Calculated properties

a-SiO<sub>2</sub> terminated by OH at an areal density of 4.1 nm⁻², band of the Si-O stretch of OH bonded to Si (mixed with the motion of the slab's own bonds; the lower in wavenumber of 2 such; 4 modes per cell) at the reacting site before the step O-H* + SiMe3(NMe2) → O-SiMe2(NMe2)* + CH4, cell covering 1.5 square nanometres; PBEsol (remark: not checked against measurements; one small patch, and a learned potential made the glass); infrared intensity per cell for polarization perpendicular to the surface 230 km/mol